Calculated properties

1. Li3Sb (space group Fm-3m): LDA (remark: without LO-TO splitting) ω_max(Γ) 352 1/cm
2. HfTiC₂ (hafnium titanium carbide) (space group I4₁/amd): PBEsol (remark: without LO-TO splitting) ω_max(Γ) 635 1/cm